Calculated properties

## orthorhombic BaIrS2 [Cmcm]
r2SCAN+rVV10 results
formation energy: -1.34 eV/atom

## trigonal TaPtSe4 [P-3m1], superlattice with 2/2 periodicity
HSE06+D3(BJ) results
remark: doubtful: it includes the strain energy of another functional's geometry
formation energy: -0.62 eV/atom

## rhombohedral Li4ReWS6 [R-3], superlattice with 1/1 periodicity
PET-OMat-S (machine-learned potential) results
formation energy: -0.76 eV/atom

## tetragonal Pd2AgGa [P4/mmm]
HSE06 results
formation energy: -0.59 eV/atom

## trigonal Ag2AlGaS4 [P3m1], superlattice with 1/1 periodicity
r2SCAN results
formation energy: -0.68 eV/atom

## monoclinic magnesium tungsten oxide
PBEsol results
formation energy: -2.50 eV/atom
experiment: formation enthalpy = -345.2 kcal/mol (298 K)

## orthorhombic Ca2Pt2Zn [Immm]
TM results
remark: doubtful: it includes the strain energy of another functional's geometry
formation energy: -0.72 eV/atom

## monoclinic tantalum diarsenide [C2/m]
LAK results
formation energy: -0.42 eV/atom